First-principles data

We ran DFT (PBEsol) on AgCu₂Zn₃(110) surface (P4/mmm, no. 123) (6.0 Å thick layer) (remark: doubtful) and found that its density of electronic states g(E) within roughly 0.2 eV on either side of the Fermi level is 0.326 states/eV per atom.
We ran r2SCAN-L on InGe3 (I4/mmm) and found that its volume is 21 A^3/atom.